Crystal, Symmetry, Method, Volume per atom [Å³/atom]
Mo₄Ir₁₅P, "R3̄m, no. 166", r2SCAN, 14.3
Cu3PTe4, I-42m, r2SCAN+rVV10, 25.2
TiOs₂Si₂, "I4/mmm, no. 139", PBE, 15.5
Li₂Ga₂Te₃, "C2/m, no. 12", r2SCAN+D4, 26.4
SrGaGe, P63mc, r2SCAN, 25.0
GdS2, P21/c, PBE, 20.8
Ag2LaLuS4, Pc, r2SCAN, 23.7
MnVF6, P42nm, r2SCAN+U, 13.4